Simulation summary

two-atom system of uncharged Ar and Sn in free space, lowest electronic state found, head-on collision, by centre-of-mass energy | scalar-relativistic Hartree-Fock (remark: not checked against measurements) | distance of closest approach (at 1 eV): 2.452 Å | distance of closest approach (at 3 eV): 2.108 Å | distance of closest approach (at 10 eV): 1.757 Å | distance of closest approach (at 30 eV): 1.453 Å | distance of closest approach (at 100 eV): 1.118 Å | distance of closest approach (at 300 eV): 0.836 Å
4H-SiC(0001), with one OH on each top Si atom, recoil ejection of OH from the surface, kick along the outward normal to the group OH as a whole, which has 1 O-Si bond to the surface and whose O lies 0.41 Å below the highest atom, 0.98 nm² cell at 0 K | r2SCAN molecular dynamics (remark: not checked against measurements) | outward kinetic energy left to the OH once it has escaped (estimated after a recoil of 6.957 eV): 0.51 eV | outward kinetic energy left to the OH once it has escaped (estimated after a recoil of 8.402 eV): 2.21 eV
α-cristobalite SiO$_{2}$(101) with 4.9 single Si-OH groups per nm², reaction O-SiMe3* + SiCl4 → O-SiCl3* + SiMe3Cl (inhibitor's displacement; following O-H* + SiMe3(NMe2) → O-SiMe3* + HNMe2; the grafted Si is bonded to one O of the surface), 1.63 nm² cell | r2SCAN+rVV10 (remark: not checked against measurements) | adsorption energy before reaction (negative if bound): -0.46 eV | reaction energy (from the separated reactants to the separated products): -0.18 eV | reaction energy (from the separated reactants to the adsorbed products, before desorption): -0.63 eV | desorption energy of the gaseous product: 0.46 eV
amorphous In-Ga-Zn oxide (In:Ga:Zn = 5:1:6), Zn atom (bonded to 4 O; 3.64 Å from the defect) at an O vacancy holding one H (charge -1; as H on metal; the missing O was bonded to 2 In and 2 Zn; nearest metals In at 1.6 Å, In at 1.9 Å, In at 2.5 Å, Zn at 2.5 Å and Zn at 2.8 Å) | r2SCAN (remark: not checked against measurements; a learned potential made the glass; it may ionize in a larger cell; metals trap two of the electrons, and in HSE06 such forms are almost never as stable as charge +1; includes a lasting rearrangement of the glass; without the cell's charged background, about 0.2 eV higher per unit of positive charge; with the core hole its sign may differ) | initial-state Zn 1s binding-energy shift (relative to its element's mean in the defect-free film): 0.13 eV | initial-state Zn 1s binding-energy shift (relative to the same atom without the defect): 0.13 eV
amorphous In-Ga-Zn oxide (In:Ga:Zn = 5:1:3), O atom (bonded to 3 In and 1 Zn; 3.82 Å from the defect) at interstitial H (charge -1; as a hydroxyl; nearest metals In at 2.4 Å, In at 2.6 Å, In at 2.6 Å, Ga at 2.7 Å and In at 3.0 Å) | r2SCAN (remark: not checked against measurements; a learned potential made the glass; the structure isn't a minimum in HSE06; it may ionize in a larger cell; metals trap two of the electrons, and in HSE06 such forms are almost never as stable as charge +1; without the cell's charged background, about 0.2 eV higher per unit of positive charge; with the core hole its sign may differ) | initial-state O 1s binding-energy shift (relative to its element's mean in the defect-free film): 0.04 eV | initial-state O 1s binding-energy shift (relative to the same atom without the defect): -0.13 eV
*CH$_{3}$NHC → *CH$_{3}$NC + *H over Co(0001) | rev-vdW-DF2 (remark: this method missed its lab check) | activation barrier from the adsorbed reactant: 1.15 eV
regular Si-O bond near the interface of SiO2 on Si0.75Ge0.25(001) strained to Si, 0.6 Å into the Si0.75Ge0.25 from interface 1, total charge 0, reaction: Si-O + H2O → Si-OH + H-O | r2SCAN + transition-state theory with a kT/h prefactor (remark: one path at one site in one model; not checked against measurements) | log10 of the zero-point-corrected forward rate per second (at 125 °C): -6.0 | log10 of the zero-point-corrected forward rate per second (at 400 °C): 2.0
(OH + H)/Si(100)-(2×1) with one pair on every dimer and all pairs oriented alike along the row, band of the Mo-O stretch of O bonded to Mo and Si (mixed with the Si-O stretch of O bonded to Mo and Si; motion of the slab's own bonds; one mode per cell) at the reacting site after the step O-H* + MoO2Cl2 → O-MoO2Cl* + HCl, 1.2 nm² cell | PBEsol (remark: not checked against measurements; the product may have lower forms) | infrared intensity (per cell, field normal to the surface): 0.4 km/mol